{"compound": "HfSiO4", "space_group": "I41/amd", "system": "N on O's site next to P on Si's site, charge -2, Cs symmetry, local vibrational mode: the highest of 3, mainly a stretch of P-N", "method": "HSE06 at r2SCAN's lattice", "remark": "its lab check passed, but had no case like this; may lie within the host's longitudinal optical band", "harmonic wavenumber [cm-1]": 1178}
{"compound": "monoclinic hafnium(IV) oxide", "system": "C substitutional on O paired with a Si substitutional on Hf, charge +2, at a 3-fold site of O, C1 symmetry, local vibrational mode: the 2nd highest of 2", "method": "r²SCAN", "remark": "its lab check passed, but had no case like this; may lie within the host's longitudinal optical band", "harmonic wavenumber [cm-1]": 861, "harmonic wavenumber (¹³C in place of ¹²C at the defect's C) [cm-1]": 844, "harmonic wavenumber (³⁰Si in place of ²⁸Si at the defect's Si) [cm-1]": 858, "harmonic wavenumber (¹⁸O in place of ¹⁶O at an O 1.43 Å from the defect's C) [cm-1]": 846}
{"compound": "SiO2(101) (α-cristobalite, 4.9 single silanols/nm²)", "system": "band of the O-H stretch of hydrogen-bonded OH bonded to Si (the lower in wavenumber of 2 such; one mode per cell) at the reacting site after the step Hf-O-H* + SiCl4 → Hf-O-SiCl3* + HCl (earlier: HfCl4 binds at O-H and loses Cl as HCl, then H2O replaces the grafted group's Cl with OH, releasing HCl (three times)), simulation cell of 1.6 nm²", "method": "GGA-PBEsol", "remark": "such values missed their lab check in r2SCAN+rVV10; the product may have lower forms", "harmonic wavenumber [cm-1]": 3134}
{"compound": "otherwise H-covered Si(001)-2×1", "system": "band of the rock of SiH2 bonded to Cl and Si (mixed with the motion of the slab's own bonds; one mode per cell) at the reacting site after the step SiH2Cl2(g) → SiH2Cl* + Cl* (at the two atoms of one dimer (bare Si and bare Si)), 2.4 nm² cell", "method": "r2SCAN+rVV10", "remark": "the product may have lower forms", "harmonic wavenumber [cm-1]": 478}